DFT results

r2SCAN+rVV10 gives a tetragonal P4mm BaTiO3(001) ferroelectric capacitor with Cr(001) electrodes under short-circuit boundary conditions (17 cation planes thick, ending in BaO, bcc Cr strained to fit the film, abrupt single-domain model, polarity named as it started, at the interface that the polarization points away from) (remark: not checked against measurements; the film lost most of its polarization as it relaxed) an O(film)–Cr(electrode) contacts per unit interface area of 6.4 per nm², a smallest interatomic separation between film-side O and electrode-side Cr of 1.76 angstrom, a mean separation of film O and electrode Cr atoms in contact across the interface of 1.76 angstrom, a Ba(film)–Cr(electrode) contacts per unit interface area of 31.8 per nm², a smallest interatomic separation between film-side Ba and electrode-side Cr of 2.73 angstrom and a mean separation of film Ba and electrode Cr atoms in contact across the interface of 3.46 angstrom.